{"compound": "Cr₀.₂₅Mn₀.₇₅B₄", "space_group": "Pnnm, no. 58", "system": "random mixed crystal", "method": "DFT-r2SCAN", "ΔH_mix [meV/atom]": 1.5, "regular-solution interaction parameter [eV per shared site]": 0.039, "net spin moment m_s [μB per atom]": 0.00, "mass per unit volume [g/cm^3]": 4.48, "excess volume relative to Vegard's law [%]": 0.0}
{"compound": "orthorhombic VS₂", "space_group": "Fmm2, no. 42", "method": "r2SCAN+rVV10", "exfoliation energy (E_exf) [meV/Å^2]": 20.3, "exfoliation energy [meV/atom]": 59, "interlayer binding energy for an energetically more favourable stacking [meV/Å^2]": 21.7, "monolayer ionization energy [eV]": 6.30}
{"compound": "ordoñezite (ZnSb₂O₆)", "system": "lithium-on-zinc substitution (Li(Zn))", "method": "r2SCAN with HSE06 band edges", "remark": "further charges may be stable", "zero-phonon energy for electron capture at a centre of charge 0 [eV]": 2.19, "lattice relaxation energy for electron capture by the 0 charge state [eV]": 0.88, "⟨ħω⟩ (e⁻ capture, initial q = 0) [meV]": 63, "lower bound on the Huang–Rhys factor S for electron capture in charge state 0": 14.0, "classical nonradiative multiphonon (NMP) barrier for electron capture in charge state 0 [eV]": 0.48, "peak emission energy E_em for electron capture at charge 0 (if radiative) [eV]": 1.31}
{"compound": "monoclinic SrSeO₃", "space_group": "P2₁/c, no. 14", "system": "yttrium-on-strontium substitution (Y(Sr)), in the growth limit that most favours this defect", "method": "r2SCAN+rVV10 with HSE06 band edges", "E_form at the VBM (q = +1) [eV]": -1.44, "E_form at the VBM (q = 0) [eV]": 2.56, "E_form at the VBM (q = -1) [eV]": 5.70}